Simulation summary

Q: What does LAK ΔSCF on r2SCAN geometries give for an O atom (of a hydroxyl; neighbours In at 2.12 Å (which has 6 O), In at 2.12 Å (5 O), In at 2.64 Å (6 O); H at 0.972 Å; 0.97 Å from the defect) at two interstitial H from a split H2 (charge 0; as one H on metal and a hydroxyl; the metals nearest to either H are In at 1.8 Å, Ga at 2.3 Å, In at 2.7 Å, In at 2.7 Å and In at 2.8 Å) in a-InGaO (In:Ga = 1:1) (remark: a learned potential made the glass)?
A: The core-level O 1s binding-energy shift (relative to its element's mean in the defect-free film) is 1.38 eV.

Task: estimate the B3LYP-D4/C-PCM with no outer waters result for [Au(C₂H₃O₂)(OH)(H₂O)₂]⁺ in aqueous solution (square planar, singlet, ligand bound by 1 carboxyl O; ligand, in any protonation state: acetate).
Answer: highest harmonic wavenumber 3734 cm-1

Task: estimate the r2SCAN on HSE06 geometries result for Ru on Zr's site in monoclinic ZrO2 in P21/c (charge -3, spin 1/2, about C1 symmetry, nucleus: Zr with 7 O at 1.98 to 2.30 Å, 3.65 Å from the atom with the most spin) (remark: hardly checked against measurements for such a metal; this charge is never the stable one; the isotropic part is numerically unsure by about 3 MHz; the isotropic part lacks core polarization; in a test radical the isotropic part was over 25% off the all-electron value).
Answer: isotropic ⁹¹Zr hyperfine coupling a 2.57 MHz

Task: estimate the HISS result for a V_O defect in the vicinity of the interface between HfO₂/SiO₂ and Si₀.₇₅Ge₀.₂₅(001) coherently strained to Si (0.3 Å into the Si0.75Ge0.25 from interface 1, the upper (001) face of Si0.75Ge0.25 against SiO2, total charge 0, reaction: Si-Si + H2S → Si-SH + H-Si) (remark: one path at one site in one model; an end point may not be fully relaxed; more than one step, with one saddle converged; not checked against measurements).
Answer: forward barrier 2.18 eV

Q: What does r2SCAN on HSE06 geometries give for an Ag atom occupying a Si lattice site in 3C-silicon carbide in F4̄3m (3C polytype, charge 0, spin 3/2, about Td symmetry, nucleus: Si with 4 C at 1.89 Å, 4.36 Å from the atom with the most spin, mean of 6 alike)?
A: The net spin on the atom (in its Voronoi cell) is 0.000 electrons.

Task: estimate the harmonic transition-state theory on RPBE//rev-vdW-DF2 result for the dissociation of adsorbed Al(CH₃)Cl into adsorbed AlCl and CH₃ on Al-terminated Al₃Ta(110) with 9.3 preadsorbed C atoms per nm² (1.4 nm² cell) (remark: the surface itself rearranges; the layer rearranges into a higher form than its reference, and a lower one may exist; an adsorbed state may be short-lived; the layer has a lower arrangement that the search missed; the search may have missed a lower arrangement of the layer; may include a further rebuilding of the surface; only an estimate, as no saddle converged; may be too fast, as any rise to the separated fragments isn't counted).
Answer: log10 of the forward rate constant in s⁻¹ (200 °C) 10.1, log10 of the forward rate constant in s⁻¹ (300 °C) 10.5 and log10 of the forward rate constant in s⁻¹ (400 °C) 10.8

Task: estimate the binary-encounter-Bethe (BEB) theory on G0W0 levels//ωB97X-D3(BJ) result for gaseous Ir(CO)2(NO) (name: dicarbonyl(nitrosyl)iridium) (remark: not checked against measurements).
Answer: electron-impact ionization rate coefficient (Maxwellian electrons, kT = 2 eV) 6.2e-16 m³/s, electron-impact ionization rate coefficient (Maxwellian electrons, kT = 3 eV) 4.1e-15 m³/s, electron-impact ionization rate coefficient (Maxwellian electrons, kT = 5 eV) 2.3e-14 m³/s and electron-impact ionization rate coefficient (Maxwellian electrons, kT = 10 eV) 1.1e-13 m³/s

Q: What does optB88-vdW//rev-vdW-DF2 give for the OH adsorbate on Rh(111) precovered with ethylcyclopentadienyl at an areal density of 1.9 nm⁻² (1.57 nm² cell) (remark: the same calculation in rev-vdW-DF2 missed its lab check on clean surfaces)?
A: The formation energy (against H2O(g) and H2(g)) is -0.09 eV.

Task: estimate the LAK on r2SCAN geometries result for an In atom (bonded to 5 O; 2.94 Å from the defect) at an O vacancy (charge +2; the missing O was bonded to 2 In and 2 Zn; nearest metals Zn at 2.3 Å, Zn at 2.4 Å, In at 2.4 Å, In at 2.7 Å and Zn at 2.9 Å) in a-InZnO (In:Zn = 1:5) (remark: such values missed their lab check, which had only other elements; a learned potential made the glass).
Answer: quadrupole coupling C_Q of ¹¹⁵In 287 MHz

Q: What does HSE give for a Sc atom occupying a Ga lattice site next to a Zn atom occupying a Ga lattice site in alpha-gallium nitride (charge 0, spin 1/2, about Cs symmetry, nucleus: N with 2 Ga at 1.91 Å, 1 Zn at 1.97 Å and 1 Sc at 2.06 Å, 3.25 Å from the atom with the most spin)?
A: The principal ¹⁴N hyperfine value (smallest in size) is -1.25 MHz, the principal ¹⁴N hyperfine value (middle in size) is -1.27 MHz, the principal ¹⁴N hyperfine value (largest in size) is 12.8 MHz and the core-polarization part of the isotropic ¹⁴N hyperfine coupling is -4.74 MHz.

Q: What does r2SCAN+rVV10 give for a C atom (bonded to 3 H and N; one of 6 alike) of intact adsorbed Al(NMe2)3 on bare Mo(110) (coverage 0.89 per nm²)?
A: The shortest bond length C-H is 1.09 Å, the longest bond length C-H is 1.10 Å, the bond length C-N is 1.47 Å and the height above the adsorbate-free surface's top heavy atom is 3.1 Å.

Task: estimate the rev-vdW-DF2 result for the reaction SiH₃Cl* → SiH₂Cl* + H* on Co/Si-terminated CoSi(100) precovered with 1.9 (Cp) per nm² (1.56 nm² cell) (remark: this method missed its lab check on clean surfaces' barriers; it may split as it lands).
Answer: activation barrier from the adsorbed reactant 0.47 eV

Task: estimate the r2SCAN-D4//ωB97X-D3(BJ) result for the gas-phase dissociative ionization e⁻ + Hf(OMe)4(NMe3) → Hf(OMe)4⁺ + NMe3 + 2 e⁻ (remark: not checked against measurements).
Answer: thermochemical threshold energy at 0 K 9.50 eV

Q: What does transition-state theory with Eckart tunneling on PW6B95-D3(BJ)//ωB97X-D3(BJ) give for the gas-phase reaction of NiCl₂ with N₂H₄ giving the oxidative-addition product Ni(NH₂)₂Cl₂ (remark: the same calculation in ωB97M-V missed its lab check on rates; spin-contaminated; needs a change of spin, so may be far slower; may be far slower at low pressure; the pair may be trapped as a complex)?
A: The log10 of the rate constant in cm³ molecule⁻¹ s⁻¹ (100 °C, triplet path, high-pressure limit) is -26.4, the log10 of the rate constant in cm³ molecule⁻¹ s⁻¹ (200 °C, triplet path, high-pressure limit) is -23.4, the log10 of the rate constant in cm³ molecule⁻¹ s⁻¹ (300 °C, triplet path, high-pressure limit) is -21.4 and the log10 of the rate constant in cm³ molecule⁻¹ s⁻¹ (400 °C, triplet path, high-pressure limit) is -19.9.

Task: estimate the rev-vdW-DF2//r2SCAN+rVV10 result for the reaction SiH2Cl2(g) → SiHCl2* + H* (dissociative adsorption; SiHCl2 goes to the Sb atom and H to the Si atom) at the two atoms of one dimer (bare Si and bare Sb) on clean Si(001)-(2×1) (2.36 nm² cell) (remark: not checked against measurements; a bare dimer is flat rather than buckled in some state).
Answer: adsorption energy before reaction (negative if bound) -0.49 eV and reaction energy (from the separated reactants to the product, at the best site found) -0.75 eV

Task: estimate the r2SCAN+rVV10//rev-vdW-DF2 result for TiBr₄ coadsorbed with a pre-existing CH₃ adlayer (8.8 per nm²) on Si-terminated C54-TiSi₂(111) (1.36 nm² cell) (remark: the same calculation in rev-vdW-DF2 missed its lab check on clean surfaces; the surface itself rearranges; may include a further rebuilding of the surface).
Answer: adsorption energy (negative if bound) -0.60 eV

Task: estimate the LAK ΔSCF on r2SCAN geometries result for a Ga atom (with a share of the trapped electrons; neighbours O at 1.91, 1.98 and 1.98 Å; nearest metal Ga at 2.54 Å; 1.79 Å from the defect) at an O vacancy holding one H (charge -1; as H on metal; the missing O was bonded to 1 In and 2 Ga; nearest metals Ga at 1.7 Å, Ga at 1.8 Å, In at 2.4 Å, Zn at 2.8 Å and Zn at 3.2 Å) in amorphous InGaZnO₄ (remark: not checked against measurements; a learned potential made the glass; metals trap two of the electrons, and in HSE06 such forms are almost never as stable as charge +1; without the cell's charged background, about 0.2 eV higher per unit of positive charge).
Answer: core-level Ga 2p binding-energy shift (relative to its element's mean in the defect-free film) -0.31 eV

Task: estimate the HSE06 ΔSCF on r2SCAN+rVV10 geometries result for a Cl atom (in Cl2Si; bonded to Si, and to Si of the surface) of the adsorbed product of the step SiCl3* → SiCl2* + Cl* (earlier: Si2Cl6 dissociates at its bond to SiCl3; SiCl3 = trichlorosilyl) on bare (0001) β-Si₃N₄ (coverage 0.67 per nm²) (remark: its lab check passed, but had no case like this; the surface is metastable, as it has a lower form; the product may have lower forms).
Answer: core-level Cl 2p3/2 binding energy (from the vacuum level of the adsorbate-free surface, calibrated to one measured line) 205.83 eV

Q: What does r2SCAN+rVV10 give for monoclinic ZrO₂, space group P21/c, with Y on 6.25% and Mo on 3.12% of cation sites (stress-free, one quasi-random Zr29Y2MoO64 cell) (remark: not checked against measurements)?
A: The Hill bulk modulus is 157 GPa and the Hill shear modulus is 89 GPa.

Q: What does r2SCAN+rVV10 give for the reaction O-H* + SiI4 → O-SiI3* + HI (first ligand exchange) on non-crystalline SiO₂ bearing 4.1 surface OH groups per nm² (1.45 nm² cell) (remark: one patch of a glass that a learned potential made)?
A: The length of the new Si-O bond in the product is 1.65 Å and the length of the new H-O bond in the product is 0.97 Å.

Task: estimate the rev-vdW-DF2 result for substitutional Pd on one Al site 1.1 Å below the Al-terminated Al₃Ti(110) surface (remark: this method missed its lab check on pure metals).
Answer: substitution energy (Pd taken from solid Pd, Al returned to solid Al) -0.15 eV and segregation energy (from the like site 4.0 Å deep, negative if this site is favored) -0.67 eV

Task: estimate the HSE result for interstitial chlorine in amorphous Ga₂O₃ (remark: a learned potential made the glass; not checked against measurements; a lower hop is often missed; one hop doesn't show how mobile it is).
Answer: standard deviation over sites of the lowest single-hop barrier (charge -1, Cl moves to another place) 0.60 eV

Q: What does r²SCAN give for an O atom (bonded to 2 Ga and 1 Zn; to 3 Ga and 1 Zn without the defect; 3.05 Å from the defect) at an O vacancy (charge 0; the missing O was bonded to 2 Ga and 1 Zn; nearest metals Ga at 1.2 Å, Ga at 1.7 Å, Zn at 2.7 Å, Ga at 3.1 Å and Zn at 3.3 Å) in a-GaZnO (Ga:Zn = 1:1) (remark: such values missed their lab check; a learned potential made the glass)?
A: The quadrupole coupling C_Q of ¹⁷O is 4.23 MHz and the field-gradient asymmetry η is 0.61.

Task: estimate the r²SCAN result for an O atom (bonded to 1 In and 2 Ga; to 3 Ga without the defect; 1.45 Å from the defect) at an O vacancy (charge +2; the missing O was bonded to 1 In and 2 Ga; nearest metals In at 1.9 Å, Ga at 2.5 Å, Ga at 2.6 Å, Ga at 3.0 Å and Ga at 3.3 Å) in a-In–Ga–Zn–O with cation ratio In:Ga:Zn = 2:3:1 (remark: not checked against measurements; a learned potential made the glass; without the cell's charged background, about 0.2 eV higher per unit of positive charge; with the core hole its sign may differ).
Answer: initial-state O 1s binding-energy shift (relative to its element's mean in the defect-free film) 0.32 eV and initial-state O 1s binding-energy shift (relative to the same atom without the defect) -0.23 eV

Task: estimate the r2SCAN-D4/SMD//B3LYP-D4 with no outer waters and a literature proton hydration energy result for the dissociation of aqueous [Fe(C₂H₆O₇P₂)(H₂O)₄] into H⁺ and [Fe(C₂H₅O₇P₂)(H₂O)₄]⁻ (ligand, in any protonation state: 1-hydroxyethane-1,1-diphosphonate) (remark: the same calculation in ωB97M-V/SMD missed its lab check; the method's mean absolute error on like measurements is 4.0 log units).
Answer: pKa at 25 °C 5.5

Task: estimate the harmonic transition-state theory on RPBE//rev-vdW-DF2 result for bond scission in SiHBr₃* yielding SiHBr₂* + Br* on hexagonal MoSi₂(101̄1) terminated by Si atoms (remark: the surface itself rearranges; a bond is so stretched that an adsorbate may be little more than its pieces; the saddle is mainly another motion than the bond's breaking; further bonds break past the saddle).
Answer: log10 of the backward rate constant in s⁻¹ (300 °C, per site at unit coverages) 3.1

Task: estimate the r2SCAN+rVV10 result for the etch step *Ta + *OH + HF(g) + H2O(g) → *Ta-F + H2O(g) + H2O(g) (HF turning OH into H2O, with H2O as the proton's relay) on amorphous Ta2O5 with 4.7 OH per nm² (at a site with one Ta that starts bonded to O at 1.88, O at 1.89, O at 1.90, O at 1.91 and O at 2.05 Å, 1.27 nm² cell) (remark: not checked against measurements; one patch of a glass that a learned potential made; the saddle may be that of another motion; the surface is metastable, as it has a lower form).
Answer: activation barrier (from the adsorbed state) 0.31 eV, transition-state energy (relative to the separated reactants) -1.28 eV and reverse barrier (from the adsorbed products) 0.77 eV

Task: estimate the r2SCAN+rVV10 result for the ligand transfer F* + SiCl4 → Cl* + SiFCl3, which hands Cl to a top Al atom (originally bonded to 5 F; already with 1 Cl in place of as many F) on α-AlF₃(011̄2), five-coordinated site (1.92 nm² cell) (remark: not checked against measurements; other bonds change too; the ligand ends on another atom).
Answer: reaction energy (from the separated reactants to the separated products) -0.20 eV and desorption energy of the gaseous product 0.13 eV

Task: estimate the r2SCAN+rVV10 result for tetragonal P42/nmc HfO₂ co-doped with Sc on 6.25% of cation sites and H on 3.12% of anion sites (stress-free, one quasi-random Hf30Sc2O62H2 cell).
Answer: effective coordination number of H 2.1 and mean bond length of H 2.038 Å

Q: What does rev-vdW-DF2 on r2SCAN+rVV10 geometries give for one Re atom on suspended single-layer 1H-MoTe₂ with two vertically aligned Te vacancies, one per face (remark: the same calculation in r2SCAN+rVV10 missed its lab check; the path didn't fully converge; may not be converged)?
A: The energy relative to the free atom (at the transition state for passing through) is -5.47 eV and the energy relative to an adatom on the pristine sheet (at the transition state for passing through) is -3.94 eV.

Task: estimate the r2SCAN ΔSCF on r2SCAN+rVV10 geometries result for a Br atom (bonded to Si) of intact adsorbed SiBr4 on pristine Ir(111) (coverage 0.98 per nm²) (remark: not checked against measurements; at best metastable, as a reacted form is lower; a charge-transfer final state, so the main line may lie higher).
Answer: core-level Br 3d5/2 binding-energy shift (relative to Br bonded to Si in gaseous SiBr4, after adding the adsorbate-free surface's work function) -2.26 eV and final-state (screening) part of the Br 3d5/2 shift (relative to Br bonded to Si in gaseous SiBr4, after adding the adsorbate-free surface's work function) -2.23 eV

Task: estimate the r2SCAN ΔSCF on r2SCAN+rVV10 geometries result for a Si atom (in H6NSi2; bonded to 3 H and N; one of 2 alike) of reacted trisilylamine (split into H6NSi2 (on Hf) and SiH3 (on O)) on fluorinated (001) surface of monoclinic HfO₂ with a bridging F coverage of 7.6 nm⁻² (coverage 0.95 per nm²) (remark: not checked against measurements; one of several forms of this termination; the surface is metastable, as it has a lower form; other products may be lower).
Answer: core-level Si 2p3/2 binding-energy shift (relative to Si bonded to 3 H and N in gaseous SiH3(NSi2H6)) -0.94 eV, initial-state part of the Si 2p3/2 shift (relative to Si bonded to 3 H and N in gaseous SiH3(NSi2H6)) 0.29 eV and final-state (screening) part of the Si 2p3/2 shift (relative to Si bonded to 3 H and N in gaseous SiH3(NSi2H6)) -1.23 eV